AgCd2InSe4 (P-42c) by r2SCAN+rVV10 → theoretical density 5.66 g cm⁻³, energy above the lowest-energy combination of other phases 6 meV per atom, cohesive energy (E_coh) 3.02 eV atom⁻¹
PtSnTe (P213) by r²SCAN → theoretical density 10.46 g cm⁻³, energy above the lowest-energy combination of other phases 14 meV per atom, cohesive energy (E_coh) 4.29 eV atom⁻¹
TlC4F (P1) by r2SCAN+rVV10 → theoretical density 5.38 g cm⁻³, energy above the lowest-energy combination of other phases 42 meV per atom, cohesive energy (E_coh) 6.27 eV atom⁻¹, electronic density of states at the Fermi level N(EF) 0.00 per eV per atom
SrMgSn (Pnma) by GGA-PBE → theoretical density 4.25 g cm⁻³, cohesive energy (E_coh) 2.66 eV atom⁻¹, electronic density of states at the Fermi level N(EF) 0.09 per eV per atom